Computed values

We ran HSE on a pair made of an oxygen vacancy and an aluminum dopant on a silicon site in α-quartz silica (space group P3_221) (charge 0, spin 1/2, about C1 symmetry, nucleus: O with 1 Si at 1.60 Å and 1 Al at 1.69 Å, 3.93 Å from the atom with the most spin) (remark: this charge is never the stable one) and found that its PAW-sphere p spin population of the atom is 0.010 electrons.
We ran HSE on interstitial Cu in monoclinic HfO2 (space group P21/c) (charge 0, spin 1/2, about C1 symmetry, nucleus: O with 4 Hf at 2.12 to 2.30 Å, 2.86 Å from the atom with the most spin) (remark: this charge is never the stable one) and found that its PAW-sphere p spin population of the atom is 0.032 electrons.
We ran HSE on a phosphorus dopant on an oxygen site in α-alumina (space group R-3c) (charge 0, spin 1/2, about C2 symmetry, nucleus: O with 4 Al at 1.85 to 1.95 Å, 2.95 Å from the atom with the most spin, mean of 2 alike) and found that its PAW-sphere p spin population of the atom is 0.010 electrons.
We ran HSE on an iron dopant on a silicon site in beta-silicon nitride (charge 0, spin 2, about Cs symmetry, nucleus: N with 2 Si at 1.70 to 1.71 Å and 1 Fe at 1.86 Å, 1.86 Å from the atom with the most spin, mean of 2 alike) (remark: the ground state is unsure) and found that its PAW-sphere p spin population of the atom is 0.078 electrons.